First-principles data

transition-state theory on optB88-vdW//r2SCAN+rVV10 gives the reaction HfCp(OMe)3 → HfC8H12O3* + H* + H* (in which further bonds part too; HfCp(OMe)3 = (cyclopentadienyl)trimethoxohafnium) on clean W(110) (lateral cell area 1.13 nm², under 10 Pa of gas) (remark: r2SCAN+rVV10 missed its lab check on sticking probabilities; other bonds change too; with estimated vibrations) a lg(k$_{rev}$/s⁻¹), T = 250 °C of -12.4.
transition-state theory on rev-vdW-DF2//r2SCAN+rVV10 predicts that the reaction [C6H6N]* + HfI4 → I* + [C6H6N]HfI3 at a full inhibitor layer of aniline (bound by aniline + OH* → C6H6N* + H2O; 4.2 per nm²), less one molecule per cell, on a-HfO$_2$ slab with 6.7 surface OH per nm² (lateral cell area 1.19 nm², under 10 Pa of gas) (remark: not checked against measurements; from a constrained structure, not a true saddle; in the adsorbed product the ligand only bridges to the surface; one patch of a glass that a learned potential made; the constraint may raise the top; with estimated vibrations) has a lg(k$_{rev}$/s⁻¹), T = 250 °C of 10.4.
transition-state theory on ωB97M-V//r2SCAN+rVV10 predicts that the reaction O-H* + HfCp(NMe2)3 → O-Hf(C5H5)(NMe2)2* + HNMe2 (HfCp(NMe2)3 = (cyclopentadienyl)tris(dimethylamido)hafnium) at a full inhibitor layer of 1,3-dimethylimidazol-2-ylidene (bound by IMe + H* → C5H9N2*; 0.7 per nm²) on a-SiO$_2$ slab with 4.1 surface OH per nm² (lateral cell area 1.45 nm², under 10 Pa of gas) (remark: not checked against measurements; an unconfirmed saddle; one patch of a glass that a learned potential made; the slab has a lower form; with estimated vibrations) has a lg(k$_{rev}$/s⁻¹), T = 250 °C of 3.6 and a base-10 logarithm of the reactive sticking coefficient, 250 °C of 0.0.
transition-state theory on optB88-vdW//r2SCAN+rVV10 gives the reaction HfCpCl3 → Hf(C5H5)Cl2* + Cl* (HfCpCl3 = trichloro(cyclopentadienyl)hafnium) at a full inhibitor layer of aniline (bound by aniline → C6H6N* + ½ H2; 1.9 per nm²), less one molecule per cell, on clean Ru(0001) (lateral cell area 1.57 nm², under 10 Pa of gas) (remark: not checked against measurements; an unconfirmed saddle; with estimated vibrations) a lg(k$_{rev}$/s⁻¹), T = 250 °C of 9.7 and a log10 of the forward rate per site in s⁻¹ at 250 °C, ignoring the reverse reaction of 4.1.
transition-state theory on optB88-vdW//r2SCAN+rVV10 predicts that the reaction MoCl5 → MoCl4* + Cl* at a full inhibitor layer of pivalic acid (bound by tBuCOOH → C5H9O2* + ½ H2; 3.9 per nm²), less one molecule per cell, on bare TiN(100) (1.78 nm² cell, gas at 10 Pa) (remark: not checked against measurements; a product has no bond to the surface, and might desorb; each molecule is taken to wait as the bound ion; with estimated vibrations) has a lg(k$_{rev}$/s⁻¹), T = 400 °C of 5.2.
transition-state theory on HSE06-D3(BJ)//r2SCAN+rVV10 predicts that the reaction [C6H5N]H* + Ru(EtCp)2 → [C6H5N]Ru(EtCp)* + EtCpH (Ru(EtCp)2 = bis(ethylcyclopentadienyl)ruthenium) at a full inhibitor layer of aniline (bound by aniline + OH* → C6H6N* + H2O; 4.5 per nm²), less one molecule per cell, on amorphous Al2O3 with 7.2 OH per nm² (1.11 nm² cell, gas at 10 Pa) (remark: not checked against measurements; a higher saddle may lie on the way; one patch of a glass that a learned potential made; the slab has a lower form; with estimated vibrations) has a lg(k$_{rev}$/s⁻¹), T = 250 °C of 4.8 and a base-10 logarithm of the reactive sticking coefficient, 250 °C of -39.4.
transition-state theory on rev-vdW-DF2//r2SCAN+rVV10 predicts that the reaction MoO2Cl2 → MoO2Cl* + Cl* at a full inhibitor layer of butylamine (bound by BuNH2 → C4H10N* + ½ H2; 5.9 per nm²) on clean Mo(110) (lateral cell area 1.54 nm², under 10 Pa of gas) (remark: not checked against measurements; from a constrained structure, not a true saddle; the inhibitors move aside, over an unknown barrier; the rate leaves out the wait in a deeper state, so may be far too fast; the top may be a constrained point on the way into the layer; with estimated vibrations) has a lg(k$_{rev}$/s⁻¹), T = 400 °C of -17.1 and a base-10 logarithm of the reactive sticking coefficient, 400 °C of -18.6.
transition-state theory on rev-vdW-DF2//r2SCAN+rVV10 gives the reaction Mo(C6H6)* + H2 → MoH(C6H6·H)* on amorphous Si3N4 with 4.3 NH2 and 4.3 NH per nm², carrying the product of Mo(C6H6)2 → Mo(C6H6)* + C6H6 (lateral cell area 1.16 nm², under 10 Pa of gas) (remark: not checked against measurements; a lower path may exist; its edge-sharing tetrahedra may be unusually reactive; its electronic state is in doubt; one patch of a glass that a learned potential made; the precursor's own reaction is doubtful; the slab has a lower form; with estimated vibrations) a lg(k$_{rev}$/s⁻¹), T = 250 °C of 10.2.
transition-state theory on r2SCAN+rVV10 predicts that the reaction [C2F3O2]* + HfCp(NMe2)3 → NMe2* + [C2F3O2]Hf(C5H5)(NMe2)2* (HfCp(NMe2)3 = (cyclopentadienyl)tris(dimethylamido)hafnium) at a full inhibitor layer of CF3COOH (bound by CF3COOH → C2O2F3* + ½ H2; 6.1 per nm²) on clean Cu(111) (lateral cell area 1.48 nm², under 10 Pa of gas) (remark: not checked against measurements; a surface atom is drawn up, over an unknown barrier; an unconfirmed saddle; its electronic state is in doubt; with estimated vibrations) has a lg(k$_{rev}$/s⁻¹), T = 250 °C of 6.0.